Computed values

formula & system & theory & remark & result \\
\hline
clean ruthenium (0001) surface & reaction C7H5O* + H2O → benzaldehyde + OH* at a full inhibitor layer of benzaldehyde (bound by benzaldehyde → C7H5O* + ½ H2; 2.5 per nm²), 1.57 nm² supercell & optB88-vdW//r2SCAN+rVV10 & r2SCAN+rVV10 missed its lab check on layers' densities and losses & transition-state energy (relative to the separated reactants) 0.62 eV; reaction energy (from the separated reactants to the adsorbed products) -1.04 eV; reaction energy (from the separated reactants to the separated products) 2.04 eV; desorption energy of the gaseous product 3.08 eV \\
NH2-terminated α-cristobalite SiO2(101) (4.9 NH2/nm²) & band of the scissor of NH2 bonded to Si (the higher in wavenumber of 2 such; 4 modes per cell), cell area 1.6 nm² & DFT (PBEsol) & not checked against measurements; one of several forms of this termination; rough, from few k-points & infrared intensity (per cell, summed over both in-plane directions) 27 km/mol \\